Q: What does GGA-PBE give for a B-on-Si substitution (site 2 of 2) in tetragonal HfZrSi2O8 (#119) (16.7% B doping)?
A: The calculated maximum bandgap in the neighbourhood of the Fermi energy is 4.270 eV and the calculated E_gap (HOMO-LUMO) is 0.209 eV.

Q: What does r²SCAN give for FeB-type LaSi (remark: doubtful: it includes the strain energy of another functional's geometry)?
A: The E_form is -0.80 eV atom⁻¹.
Measurements on it find a formation enthalpy of -130 kJ/mol, or -0.65 eV/atom (298 K).

Q: What does GGA-PBE give for La2Ni2Ga3Al (Cmmm) (remark: without LO-TO splitting)?
A: The highest phonon wavenumber at q = 0 (without LO–TO splitting) is 324 cm^-1.

Task: estimate the PBE+D3(BJ) result for Al substituting for Pt in ZrPtSe4 (P-3m1) (1 in 4) (remark: doubtful: the average over energy may be far from the value at the Fermi level itself, and can even change the other way).
Answer: DOS near EF (about ±0.4 eV) 0.283 states/eV per atom

Q: What does r²SCAN give for the cubic Ti2C(001) surface (6.5 Å thick) (remark: doubtful: it includes the strain energy of another functional's geometry)?
A: The E_surf is 2.06 J m⁻².

Q: What does GGA-PBEsol give for the monoclinic MoAs2(100) surface (#12) (4.0 Å thick)?
A: The average nearest-neighbour interatomic distance is 2.529 Å, the geometric slab thickness excluding atomic radii is 2.152 Å and the min. internuclear distance is 2.525 Å.

Task: estimate the GGA-PBE result for a two-dimensional structure of BiSbTe3.
Answer: electron affinity (EA) 4.33 eV

Task: estimate the GGA-PBEsol result for a neutral B interstitial in AlB2-type TaB2 (#191) (in the boron-rich limit, using a cell of 24 atoms) (remark: doubtful).
Answer: E_f 6.33 eV

Task: estimate the GGA-PBE result for As substituting for S in Mo2SSe3 (P3m1) (1 in 4) (remark: doubtful: it includes the strain energy of another functional's geometry).
Answer: energy of substitution 1.62 eV

Task: estimate the AM05 result for a neutral Ga-site vacancy in hexagonal Hf6FeGa2 (#189) (27-atom host supercell, chemical potentials taken from the elemental phases) (remark: doubtful: it includes the strain energy of another functional's geometry).
Answer: E_f 3.39 eV

Task: estimate the GGA-PBE result for V2InB2 (Cmmm).
Answer: V/N 11.7 Å^3/atom

Q: What does GGA-PBE give for the L11 PtCo(11-20) surface (#166) (6.8 Å thick)?
A: The DOS near EF (about ±0.2 eV) is 1.299 states/eV per atom, the spin polarization near the Fermi level is -62.22 % and the maximum spin magnetic moment on a single atom is 2.012 Bohr magnetons.

Q: What does GGA-PBEsol give for a Hf-on-Al substitution in rhombohedral Al2PBi (#166) (biaxial ε∥ = -1.2% on (0001), 3.12% Hf)?
A: The DOS near EF (about ±0.4 eV) is 0.392 states/eV per atom.

Task: estimate the LDA result for the orthorhombic CdSbS2Cl(001) surface (#62) (12.8 Å thick).
Answer: VBM depth below vacuum 5.44 eV

Q: What does r²SCAN give for a neutral O-site vacancy (site 5 of 6) in orthorhombic Ti3ZrO8 (#25) (48-atom supercell)?
A: The net spin magnetic moment per cell is 2 Bohr magnetons and the maximum spin magnetic moment on a single atom is 0.455 Bohr magnetons.

Q: What does r²SCAN+rVV10 give for triclinic AlIn2GaP3As (#1) (remark: doubtful: it includes the strain energy of another functional's geometry)?
A: The formation energy referenced to the Cm phases of In3GaP3As and Al3GaP3As is 7.597 meV per atom.